Calculated properties

Task: estimate the DD-PBE0 result for a water interstitial (H2O or 2 OH) in a-InGaZnO$_{4}$ (quench rate 3 K ps⁻¹) (Fermi level at the conduction band minimum, against water vapour) (remark: a learned potential made the glass; not checked against measurements, and a related check on crystals missed; without dispersion).
Answer: standard deviation over sites beside voids of the formation energy (charge 0, as two hydroxyls) 0.30 eV and standard deviation over sites beside voids of the formation energy (charge 0, as a whole molecule) 0.19 eV